Simulation summary

[PBEsol on r2SCAN+rVV10 geometries] free film of α-PbO2-type (Pbcn) TiO2, Δμ_H2O = -1.0 eV (vs. the gas-phase H2O molecule, 0 K), using only bulk and surface energies (remark: the same calculation in r2SCAN+rVV10 missed its lab check; probably wrong, as the bulk phases come out in the wrong order): thickness above which it is more stable than the rutile (P42/mnm) phase (at that phase's density) = 2.4 nm